First-principles data

Crystal & Space group & System & experimental value & Theory & Remark & Surface energy [J m⁻²] \\
\hline
Pd1 Pt1 Te4 & P2$_{1}$/c, No. 14 & (001) surface, 10.0 Å film & - & PBEsol & - & 0.44 \\
PdInSn2 & P-3m1 & (11-20) surface, 6.7 Å film & - & PET-OMat-S (machine-learned potential) & - & 0.51 \\
hafnium oxide & P2$_{1}$2$_{1}$2, No. 18 & (010) surface, 7.7 Å film & - & PBEsol & - & 2.77 \\
As1 Ga2 In1 P2 & Imm2, No. 44 & (100) surface, 8.1 Å film & - & PET-OMat-S (machine-learned potential) & - & 0.57 \\
stishovite (SiO2) & P42/mnm & (001) surface, 6.7 Å film & SiO2 (amorphous): mean surface energy = 0.26 J/m² (296 K, total surface energy, anhydrous, heat of solution) & LDA & doubtful: it includes the strain energy of another functional's geometry & 3.29 \\
ordered RuGe$_{0.5}$Si$_{0.5}$ & P2$_{1}$, No. 4 & (001) surface, 9.5 Å film & - & vdW-DF-cx & doubtful: it includes the strain energy of another functional's geometry & 2.56 \\
Ge1 Sc2 Se1 Te3 & Imm2, No. 44 & (100) surface, 5.8 Å film & - & SevenNet-l3i5 (machine-learned potential) & - & 0.13 \\
Ir1 Nb1 Si1 & Pnma, No. 62 & (100) surface, 6.4 Å film & - & MACE-MPA-0 (machine-learned potential) & - & 2.93 \\
CuP2 & P21/c & (001) surface, 10.5 Å film & - & MACE-MPA-0 (machine-learned potential) & - & 0.88 \\
ordered CdS$_{0.5}$Se$_{0.5}$ & P3m1, No. 156 & (11$\bar{2}$0) surface, 6.4 Å film & - & PBEsol & doubtful: it includes the strain energy of another functional's geometry & 0.36 \\
WTa3O8 & Cmmm & (010) surface, 7.1 Å film & - & PBE & - & 1.12 \\
yttrium nickel borocarbide & I4/mmm, No. 139 & (100) surface, 7.0 Å film & - & PBEsol & - & 2.44 \\
Ir1 Sb1 Te1 & Pca2$_{1}$, No. 29 & (100) surface, 12.8 Å film & - & PET-OMat-S (machine-learned potential) & - & 0.94 \\
Cu2 O3 Sr1 & Pmmn, No. 59 & (100) surface, 4.0 Å film & - & PBE & - & 0.81 \\
Ag1 Cu2 Ni1 & I$\bar{4}$m2, No. 119 & (100) surface, 5.5 Å film & - & MACE-MPA-0 (machine-learned potential) & - & 1.24 \\
Mg2Hg2ZnTe5 & Cm & (010) surface, 6.8 Å film & - & PBEsol & - & 0.29 \\
TaNb2C3 & Immm & (001) surface, 19.0 Å film & - & PET-MAD-S 1.6 (machine-learned potential) & - & 3.28 \\
Al1 C1 Nb1 Ti1 & P$\bar{6}$m2, No. 187 & (11$\bar{2}$0) surface, 7.7 Å film & - & PBE & - & 2.55 \\
In1 O3 Sc1 & P6$_{3}$/mmc, No. 194 & (10$\bar{1}$0) surface, 12.0 Å film & - & PBE & - & 1.05 \\
C1 Ge1 Si2 & P3m1, No. 156 & (11$\bar{2}$0) surface, 8.5 Å film & - & PBEsol & - & 0.37 \\
ordered Sc$_{0.6}$In$_{0.4}$N & C2/m, No. 12 & (100) surface, 9.2 Å film & - & PBEsol & - & 2.45 \\
C2 Hf1 Si1 & P6$_{3}$mc, No. 186 & (11$\bar{2}$0) surface, 8.4 Å film & - & PBEsol & - & 1.68 \\
copper chromium disulfide & R3m, No. 160 & (11$\bar{2}$0) surface, 3.5 Å film & - & vdW-DF2 & doubtful: it includes the strain energy of another functional's geometry & 0.47 \\
indium & P6$_{3}$/mmc, No. 194 & (0001) surface, 19.0 Å film & In (I4/mmm): mean surface energy = 0.63 J/m² (generally measured just below melting point) & rSCAN & doubtful: it includes the strain energy of another functional's geometry & 0.34 \\